compound  symmetry  theory  electronic permittivity by r2SCAN
LiBaSrBiSe  P6_3mc, no. 186  r2SCAN  7.11
Be2Sn2AsP3  C2, no. 5  r2SCAN  10.22